Calculated properties

gas-phase dissociative electron attachment e⁻ + In(OMe)3 → In(OMe)2⁻ + OCH3; B2GP-PLYP-D3(BJ)//ωB97X-D3(BJ) (remark: not checked against measurements); 0 K thermochemical limit for the reaction: 0.27 eV
amorphous In-Ga-Zn oxide (In:Ga:Zn = 4:2:3), Zn atom (bonded to 5 O; 3.62 Å from the defect) at an O vacancy holding two H (charge 0; as two H on metals; the missing O was bonded to 2 In and 2 Ga; nearest metals Ga at 1.7 Å, Ga at 2.2 Å, In at 2.4 Å, In at 2.4 Å and Zn at 3.6 Å); r2SCAN meta-GGA (remark: not checked against measurements; a learned potential made the glass; with the core hole its sign may differ); initial-state zinc 1s core-electron binding energy minus its mean value in the film without defects: -0.14 eV; defect-induced initial-state shift in the Zn 1s binding energy of the same atom: 0.07 eV